Simulation summary

At the r2SCAN level, Y<sub>In</sub> in ZnInGaO<sub>4</sub> (zinc indium gallium oxide) [R3m, #160] (ordered model, charge q = 0) shows a distance from Y to O (the 3 nearest O) of 2.26 Å, a stretching force constant between Y and O (the 3 nearest O) of 4.5 eV/Å², a distance from Y to O (the 4th to 6th nearest O) of 2.29 Å and a stretching force constant between Y and O (the 4th to 6th nearest O) of 3.3 eV/Å².
According to PBEsol, Y on Hf's site in monoclinic HfO2 [P21/c] (charge -1) has a distance from Y to O (the nearest O) of 2.15 Å, a stretching force constant between Y and O (the nearest O) of 6.7 eV/Å², a distance from Y to O (the 2nd nearest O) of 2.15 Å, a stretching force constant between Y and O (the 2nd nearest O) of 6.2 eV/Å², a distance from Y to O (the 3rd nearest O) of 2.22 Å and a stretching force constant between Y and O (the 3rd nearest O) of 4.9 eV/Å².